{"compound": "GaRhO3", "space_group": "R-3, No. 148", "system": "at 600 K", "method": "DFT-r2SCAN", "phonon frequency at 50% of cumulative κ_lat (grain size 100 nm) [cm-1]": 105, "phonon frequency at 90% of cumulative κ_lat (grain size 100 nm) [cm-1]": 237}
{"compound": "Cs2PbCl6", "space_group": "Fm-3m, No. 225", "method": "r²SCAN+rVV10", "ω_max [cm-1]": 284, "maximum longitudinal phonon frequency at the Gamma point [cm-1]": 280, "first moment of the normalized phonon density of states [cm-1]": 125, "Debye temperature from the mean phonon frequency [K]": 240, "widest gap in the phonon density of states [cm-1]": 64, "ZPE [meV per atom]": 23.3}